| compound | symmetry | case | functional | remark | change in the rigid work of separation per Mg atom (from the pure crystal's) [eV] | peak traction (in rigid separation) [GPa] | relative change in the peak traction (from the pure crystal's) [%] |
|---|---|---|---|---|---|---|---|
| Si | Fd-3m | cleavage through a sheet of Mg on Si sites in the (111) plane, 1.95 Mg per nm² or 1 per 4 primitive cells of the plane, neutral cell, cut between atomic planes 2.36 Å apart | r2SCAN meta-GGA | not checked against measurements | -1.42 | 19.2 | -13.5 |
| Al | Fm-3m | cleavage through a sheet of Mg on Al sites in the (111) plane, 3.63 Mg per nm² or 1 per 4 primitive cells of the plane, neutral cell, cut between atomic planes 2.30 Å apart | r2SCAN meta-GGA | not checked against measurements | -0.24 | 12.4 | -8.7 |